In2Te3Se2 [C2/m] by MPB, on r2SCAN+rVV10 with the gap of HSE06 -> min. pitch of two adjacent waveguides operating at 1550 nm 928 nm